Computed values

When cubic PdNiZnIn(110) (space group F4̄3m) (4.3 Å film) is calculated with DFT-LDA (remark: doubtful: it includes the strain energy of another functional's geometry), the surface formation energy is 1.57 J/m².
When hexagonal YPtSn (space group P6̄2m) is calculated with PET-OMat-S (machine-learned potential), the polycrystalline shear modulus in the Voigt-Reuss-Hill approximation is 51.90 GPa, the Young's modulus (Voigt–Reuss–Hill average) is 133.8 GPa, the elastic modulus C11 is 175.8 GPa, the elastic modulus C12 is 66.99 GPa, the elastic modulus C13 is 80.41 GPa and the elastic modulus C33 is 145.2 GPa.
When hexagonal Zr₂VC (space group P6₃/mmc) is calculated with r²SCAN, the V/N is 16.7 Å^3/atom.
When an antimony dopant on a selenium site (Sb_Se) in trigonal MgCd₅S₅Se (space group P3m1) (1 in 4) is calculated with DSH (remark: doubtful: the k-mesh, or the interpolation on it, may be too coarse), the theoretical largest eigenvalue gap in the neighborhood of the Fermi level is 0.745 eV, the net spin magnetization integrated over the cell is 0.000 μB and the maximum spin magnetic moment on a single atom is 0.000 μB.
We ran r²SCAN on monoclinic Mg₄SnSeS₂Te₂ (space group Pm) and found that its hole effective mass (harmonic mean over directions) is 0.665 m_0, its optical transition energy (median) is 4.416 eV and its E_mix (ref. Mg₄SnS₃Te₂ and Mg₄SnSe₃Te₂, both R3m) is 1.317 meV/atom.
When trigonal TaSn₄S₇Se₃ (space group P3m1) is calculated with r2SCAN+D3(BJ)-ATM, the average DOS within approximately ±0.4 eV of the Fermi level is 0.174 states/eV per atom.
When tetragonal Zr₂Cu₂Si₂AsP (space group P4mm) is calculated with DFT-LDA, the average DOS within approximately ±0.4 eV of the Fermi level is 0.207 states/eV per atom.
When rhombohedral Ba₃WO₆ (space group R3̄) is calculated with r²SCAN (remark: doubtful), the hole effective mass (harmonic mean over directions) is 3.956 m_0.
When a neutral vacancy on the strontium sublattice (V_Sr) in tetragonal Sr₂AuZn₄Sn₃ (space group P4̄m2) (30-atom cell) is calculated with r²SCAN, the average DOS within approximately ±0.4 eV of the Fermi level is 0.333 states/eV per atom.
We ran HISS on WC-type RuB and found that its theoretical VBM–CBM gap is 0.00 eV.
When orthorhombic MnPd₂Pt₂Zn₃ (space group Pmmm) is calculated with PET-OMat-S (machine-learned potential), the bulk modulus is 151 GPa.
When S substituting for Te in BeTe (space group F-43m) (12.5% S) is calculated with TASK, the theoretical largest eigenvalue gap in the neighborhood of the Fermi level is 2.881 eV and the theoretical E_LUMO − E_HOMO is 2.881 eV. Measurements on undoped BeTe (F-43m) find a band gap of 2.8 eV.
We ran GGA-PBEsol on orthorhombic La₂YIrO₇ (space group Ama2) (remark: doubtful: the cell and its end members may not have kept one structure) and found that its E_mix (ref. La₃IrO₇ and Y₃IrO₇, both Cmcm) is -9.503 meV/atom.
When hexagonal SrNiCuSi(112̄0) (space group P6̄m2) (8.1 Å film) is calculated with HISS (remark: doubtful: it includes the strain energy of another functional's geometry), the surface formation energy is 1.15 J/m².
We ran r²SCAN on a palladium dopant on a ruthenium site (Pd_Ru) (site 3 of 3) in monoclinic MgY₆Ru₅ (space group C2/m) (1 in 10) and found that its energy of substitution is -1.37 eV.
When tetragonal SmSF(100) (space group P4/nmm) (5.8 Å film) is calculated with GGA-PBEsol, the ⟨dNN⟩ is 2.486 Å, the vertical distance between the film's topmost and bottommost nuclei is 5.882 Å and the shortest interatomic distance d_min is 2.250 Å.